Formula  Space group  Case  Theory  Result
Sn6Fe4Y  I-42m  -  DFT (r2SCAN)  lattice parameter along the a axis 6.886 Å; lattice constant c 9.517 Å; ρ_calc 7.539 g/cc; mean nearest-neighbour distance 2.607 Å; smallest interatomic separation 2.415 Å
SrAg2GeS4  Pmn21  (110) surface, 10.6 Å film  r2SCAN+rVV10  computed minimum direct band gap 2.314 eV